First-principles data

According to r2SCAN, a substitutional beryllium impurity at the gallium site in SC16 gallium arsenide (substituted fraction x = 1/32) has a substitution energy of 0.53 eV. At the r2SCAN level, a substitutional selenium impurity at the sulfur site (site 3 of 8) in NbWS4 (R3m, rhombohedral) (substituted fraction x = 1/24) (remark: doubtful: it includes the strain energy of another functional's geometry) shows a substitution energy of 0.45 eV. According to r2SCAN+rVV10, a substitutional lead impurity at the magnesium site in MgMnP (P4/nmm, tetragonal) (substituted fraction x = 1/8) has a substitution energy of 2.32 eV. At the PET-OMat-S (machine-learned potential) level, a substitutional cadmium impurity at the manganese site in L21 MnCo2Ge (substituted fraction x = 1/8) shows a substitution energy of 2.06 eV.